Simulation summary

Within r²SCAN, Ag3Zn3Ga2 (space group C2/m, No. 12) is found to have an average Ag Bader charge of -0.29 e, an average Zn Bader charge of 0.27 e and an average Ga Bader charge of 0.04 e.